HgMg4Te5 [#166] was studied in DFT (PBEsol), where its ΔEf equals -0.6 eV per atom.

Within TM, C34H26 [#2] is found to have a calculated lowest direct band-gap energy E_dir of 1.977 eV.

CaSiP2O8 [#15] (ε_[001] = -2.4%, uniaxial) was studied in HSE06 hybrid DFT, where its calculated E_gap equals 7.8 eV.

Within DFT-LDA, Zn5CuIr2 [#139] is found to have a DOS within ~0.2 eV of EF of 0.391 states/eV per atom.